When In₂GaF₅ (P4/mmm, no. 123) is calculated with r2SCAN meta-GGA, the formation energy is -2.3 eV/atom.

When Sb₂(NH₃)NHCl₁₂ (P1, no. 1) is calculated with r2SCAN+D3, the formation energy is -0.6 eV/atom.

We ran r2SCAN meta-GGA on berndtite (SnS₂) (P3̄m1, no. 164) and found that its formation energy is -0.5 eV/atom. Experimentally, it has a formation enthalpy of -36.7 kcal/mol (298 K).

When CeCo₂Zn (Fm3̄m, no. 225) is calculated with GGA-PBE, the formation energy is -0.1 eV/atom.